{"formula": "Al on Ga's site with added F near the interface of amorphous SiO2 on amorphous InGaZnO4 (model 2)", "case": "2.3 Å into the amorphous InGaZnO4 from interface 1", "xc": "HSE06 hybrid DFT", "remark": "one site in one model; the passivant doesn't stay bonded at the defect; not checked against measurements", "energy required to remove the F atom to a free neutral atom at fixed defect charge 0 [eV]": 1.51, "fluorine binding energy (positive when bound, relative to the free atom) for a midgap Fermi level in amorphous InGaZnO4 [eV]": 2.55, "energy required to remove the F atom to a free atom, with the Fermi level at the CBM of amorphous InGaZnO4 [eV]": 3.86}
{"formula": "near-interface N_O plus F in an a-Al2O3/a-InGaZnO4 stack", "case": "within non-crystalline InGaZnO4, 0.2 Å from interface no. 1", "xc": "HSE06 hybrid DFT", "remark": "one site in one model; includes a wider rearrangement of the stack; its depth differs with its charge; not checked against measurements", "energy required to remove the F atom to a free neutral atom at fixed defect charge +4 [eV]": 5.22, "energy required to remove the F atom to a free neutral atom at fixed defect charge +3 [eV]": 4.16, "dissociation energy for release of a free F atom, EF = E_VBM of a-InGaZnO4 [eV]": 5.22, "fluorine binding energy (positive when bound, relative to the free atom) for a midgap Fermi level in amorphous InGaZnO4 [eV]": 5.22, "energy required to remove the F atom to a free atom, with the Fermi level at the CBM of amorphous InGaZnO4 [eV]": 2.64}